Computed values

formula  space group  case  method  remark  formation energy [eV per atom]
Au-Cu-Sn compound Au2Cu2Sn  No. 127  -  LDA  doubtful: it includes the strain energy of another functional's geometry  -0.03
Er-V-Ga compound ErV2Ga4  No. 139  -  r2SCAN  doubtful: it includes the strain energy of another functional's geometry  -0.51
Al4Si4TeSe3  No. 6  -  rev-vdW-DF2  -  -0.44
WMo2Al  P42/mmc  -  AM05  doubtful: it includes the strain energy of another functional's geometry  -0.18
Sr-Mg-Ga-Sn compound Sr2Mg2GaSn  No. 11  -  r2SCAN  -  -0.52
BiIr4As3S4  No. 146  -  HSE06  -  -0.64
FeBiO4 (iron bismuth oxide)  No. 109  -  HSE06  doubtful: it includes the strain energy of another functional's geometry  -0.97
Pt4Cu5Ge (platinum copper germanide)  No. 2  -  LDA  doubtful: it includes the strain energy of another functional's geometry  -0.20
Ga2ZnSiAs4  No. 121  -  rSCAN  -  -0.37
Mo-Ir-Co compound MoIr2Co  No. 139  -  vdW-DF-cx  doubtful: it includes the strain energy of another functional's geometry  -0.20
Mo2SSe2Te  No. 12  isolated sheet, 1 ML  PET-MAD-S 1.6+D3(BJ) (machine-learned potential)  -  -0.61
Cs2PdAuO4 (cesium palladium gold oxide)  No. 38  -  PBEsol  -  -0.87